IBrCl2 (Cm) was studied in rVV10, where its unit cell dimension a equals 8.768 Å, its cell length b equals 7.018 Å, its unit cell dimension c equals 6.555 Å, its density equals 3.423 g cm⁻³, its mean nearest-neighbour distance equals 2.450 Å and its average distance from I to the nearest atom equals 2.463 Å.
Within r2SCAN, wurtzite CdSe (P63mc) (+2% uniaxial strain along [1-100]) is found to have a unit cell dimension a of 4.398 Å, a unit cell dimension c of 7.048 Å, a density of 5.463 g cm⁻³, a mean nearest-neighbour distance of 2.661 Å, a minimum first-shell coordination distance d_min of Cd of 2.661 Å and a distance from Cd to its farthest first-shell neighbor of 2.669 Å. Measurements on unstrained CdSe (P63mc) find a density of 5.66 g/cm³. Measurements on unstrained CdSe (hexagonal, P63mc) find a = 4.299, c = 7.01 Å.